DFT results

When an atomically thin sheet of stibnite (Sb<sub>2</sub>S<sub>3</sub>) (1 layer) is calculated with HSE06@PBE, the electron affinity (EA) is 3.85 eV.
When Al2 Si1 Te1 (#122) is calculated with GGA-PBEsol, the direction-averaged hole mass m<sub>h</sub> (harmonic mean) is 0.243 m_e, the Hill-averaged shear modulus G<sub>H</sub> is 29.09 GPa, the modulus of elasticity (Hill average) is 74.53 GPa, the second-order elastic constant C<sub>11</sub> is 82.55 GPa, the second-order elastic constant C<sub>12</sub> is 43.69 GPa and the second-order elastic constant C<sub>13</sub> is 42.92 GPa.